Simulation summary

| Formula | Space group | System | Method | Remark | Theoretical max. energy gap near E_F [eV] | Theoretical gap between the highest occupied and lowest unoccupied levels [eV] | net spin magnetization integrated over the cell [μ_B] | Highest spin moment of any atom [μ_B] |
|---|---|---|---|---|---|---|---|---|
| monoclinic Cu3In2GaSe6 | C2, No. 5 | manganese substituting for copper (site 2 of 4), on 1 of 6 sublattice sites | HSE12s | doubtful: the moment doesn't fit the electron count, so bands are partly filled on this k-mesh | 1.011 | 0.000 | 4.5 | 4.524 |